## RhCu<sub>3</sub>Ga<sub>3</sub> intermetallic [P6<sub>3</sub>/m, hexagonal]
r2SCAN results
mean Bader basin volume (Rh): 17.5 Å³
mean Bader basin volume (Cu): 11.8 Å³
mean Bader basin volume (Ga): 12.9 Å³

## tin ditelluride [R-3m, rhombohedral]
r2SCAN+rVV10 results
calculated band gap with spin-orbit coupling: 0.00 eV

## CaCu<sub>2</sub>ZnAl intermetallic [Imm2, orthorhombic]
r2SCAN results
states at the Fermi level: 0.52 per eV per atom

## Ra<sub>2</sub>Cu<sub>2</sub>PuS<sub>5</sub> (radium copper plutonium sulfide) [C2/m, monoclinic]
r2SCAN+rVV10 results
sizes of spin moments (with spin-orbit coupling, Pu): 3.95 μB
net spin moment (with spin-orbit coupling): 3.87 μB per formula unit